RaCuScSe₃ [No. 63]
functional: r2SCAN+rVV10
NN Cu–Se separation: 2.42 angstrom
NN Sc–Se separation: 2.70 angstrom
NN Ra–Se separation: 3.32 angstrom

Cu₂MnInS₄ [No. 121]
functional: HSE06 hybrid DFT
calculated electronic band gap: 0.00 eV

Mg₃RuAg₂In₃ [No. 189]
functional: r2SCAN meta-GGA
EFG tensor eigenvalue V_zz for Mg: 0.57 ×10²¹ V/m²
η_Q(Mg): 0.96
magnitude of the Mg quadrupole coupling constant: 2.75 MHz
highest-frequency Mg NQR line: 0.734 MHz
EFG tensor eigenvalue V_zz for Ru: 3.04 ×10²¹ V/m²
η_Q(Ru): 0.00

Sc₅Rh₄Zn [No. 123]
functional: r2SCAN meta-GGA
interband contribution to ε_2 at 0.5 eV: 70
interband contribution to ε_2 at 0.75 eV: 56
interband contribution to ε_2 at 1 eV: 39
interband contribution to ε_2 at 1.25 eV: 26
interband contribution to ε_2 at 1.5 eV: 18
interband contribution to ε_2 at 2 eV: 10

AgRhO2 [P63/mmc]
functional: r2SCAN shifted to the HSE06 gap
refractive index in the long-wavelength limit: 2.82
optical dielectric constant: 7.93
RI at 589 nm: 3.16
long-wavelength refractive-index anisotropy: 0.001
birefringence Δn at 589 nm: 0.201
direct absorption edge (α = 1 μm⁻¹): 2.46 eV

BaTeS₂O₈ [No. 12]
functional: r2SCAN meta-GGA
E_f: -1.71 eV/atom

KSrPuBr₆ [No. 163]
functional: r2SCAN+rVV10
NN Pu–Br separation: 2.88 angstrom
NN Sr–Br separation: 3.03 angstrom
NN K–Br separation: 3.25 angstrom

Ba₂AgGa [No. 123]
functional: r2SCAN meta-GGA
EFG tensor eigenvalue V_zz for Ga: 3.62 ×10²¹ V/m²
η_Q(Ga): 0.00
magnitude of the Ga quadrupole coupling constant: 14.9 MHz
highest-frequency Ga NQR line: 7.47 MHz

TlAgBeBr₄ [No. 11]
functional: r2SCAN+rVV10
E_hull: 20 meV atom⁻¹
cohesive energy (E_coh): 3.07 eV/atom
calculated density: 5.63 g/cc
DFT+SOC formation energy: -0.854 eV/atom

Tl5Te2Cl [I4/mcm]
functional: r2SCAN+rVV10
∂E_g/∂p: -179 meV/GPa
calculated band-gap deformation potential dE_g/d ln V: 4.67 eV
calculated rate of change of the minimum vertical gap with the natural logarithm of volume: 4.67 eV
bulk modulus: 26.1 GPa

NiMn2Te4 [Fd-3m]
functional: r2SCAN with spin–orbit coupling
spin contribution to the magnetization: 0.42 T

Sc6RhCu5 [Cmmm]
functional: r2SCAN meta-GGA
R at λ = 450 nm: 30 %
R at λ = 550 nm: 38 %
R at λ = 633 nm: 51 %
R at λ = 650 nm: 53 %